{"compound": "InGaV2O6", "space_group": "Ibca", "method": "r2SCAN+U", "magnetic moment [μ_B/atom]": 0.0}
{"compound": "Cr2ZnN", "space_group": "P63/mmc", "method": "PBEsol", "magnetic moment [μ_B/atom]": 0.0}
{"compound": "Mn2Sn2O5", "space_group": "P21/c", "method": "r2SCAN+U+rVV10", "magnetic moment [μ_B/atom]": 0.0}
{"compound": "orthorhombic Mg3O2(TeO3)", "space_group": "Cmc21", "method": "r2SCAN+rVV10", "magnetic moment [μ_B/atom]": 0.0}
{"compound": "tetragonal CuCr2O6", "space_group": "P42/mnm", "method": "r2SCAN+U+rVV10", "magnetic moment [μ_B/atom]": 0.1}
{"compound": "α-NaFeO2-type SrHfN2", "method": "r2SCAN", "magnetic moment [μ_B/atom]": 0.0}
{"compound": "ZrGaSi2", "space_group": "Imma", "method": "r2SCAN", "magnetic moment [μ_B/atom]": 0.0}
{"compound": "orthorhombic Zn3VO5", "space_group": "Pca21", "method": "r2SCAN+U", "remark": "the magnetic order is undecided", "magnetic moment [μ_B/atom]": 0.1}
{"compound": "rhombohedral Fe2HfSe4", "space_group": "R-3m", "method": "r2SCAN+rVV10", "magnetic moment [μ_B/atom]": 0.0}
{"compound": "Cu4Mg3Fe2Al8Te20", "space_group": "I-42m", "method": "r2SCAN", "magnetic moment [μ_B/atom]": 0.0}
{"compound": "rhombohedral Bi2SnTe5", "space_group": "R-3m", "method": "r2SCAN+rVV10", "magnetic moment [μ_B/atom]": 0.0}
{"compound": "trigonal cuprous fluoride (CuF)", "space_group": "P3121", "method": "r2SCAN+U", "magnetic moment [μ_B/atom]": 0.0}
{"compound": "trigonal MnIr2Ga2", "space_group": "P-3m1", "method": "r2SCAN", "magnetic moment [μ_B/atom]": 0.0}
{"compound": "monoclinic GeRuO3", "space_group": "C2/c", "method": "r2SCAN", "magnetic moment [μ_B/atom]": 0.0}
{"compound": "monoclinic Co2NBr", "space_group": "C2", "method": "r2SCAN+rVV10", "magnetic moment [μ_B/atom]": 0.0}
{"compound": "orthorhombic CuRuO3", "space_group": "Cmmm", "method": "r2SCAN", "magnetic moment [μ_B/atom]": 0.0}
{"compound": "rhombohedral Cr7SbO12", "space_group": "R-3", "method": "r2SCAN+U+rVV10", "magnetic moment [μ_B/atom]": 0.0}
{"compound": "InAlN2", "space_group": "Pca21", "method": "r2SCAN", "magnetic moment [μ_B/atom]": 0.0}
{"compound": "half-Heusler NbRuSb", "space_group": "F-43m", "method": "r2SCAN", "magnetic moment [μ_B/atom]": 0.0}
{"compound": "K9MnGa4O10(OH)4F4", "space_group": "C222", "method": "r2SCAN", "magnetic moment [μ_B/atom]": 0.0}
{"compound": "orthorhombic Zr2Zn2Sn", "space_group": "Fdd2", "method": "r2SCAN", "magnetic moment [μ_B/atom]": 0.0}
{"compound": "orthorhombic LiCdBi", "space_group": "Pnma", "method": "r2SCAN+rVV10", "magnetic moment [μ_B/atom]": 0.0}
{"compound": "monoclinic Ba4IrO6(O2)", "space_group": "C2/m", "method": "r2SCAN", "magnetic moment [μ_B/atom]": 0.0}
{"compound": "orthorhombic CaPtGa2O5", "space_group": "Pnma", "method": "r2SCAN", "magnetic moment [μ_B/atom]": 0.0}